DFT results

r²SCAN predicts that La$_4$Bi$_2$O$_9$ in P1, #1 has an incompressibility of 57 GPa.